[PET-OMat-S (machine-learned potential)] In2BAl2Sb5 (Imm2): shear modulus (Hill average) = 26.33 GPa, Young's modulus (Hill average) = 66.88 GPa, Poisson's ratio (Hill average) = 0.270, Vickers hardness (empirical estimate) = 3.976 GPa, longitudinal speed of sound in a polycrystal = 4.072 km/s, transverse speed of sound in a polycrystal = 2.286 km/s
[MACE-MPA-0 (machine-learned potential)] hexagonal Mg-Sc-Rh compound MgScRh (P-62m): shear modulus (Hill average) = 26.28 GPa, Young's modulus (Hill average) = 71.83 GPa, elastic constant C11 = 117.7 GPa, elastic constant C12 = 70.09 GPa, elastic constant C13 = 83.04 GPa, elastic constant C33 = 101.6 GPa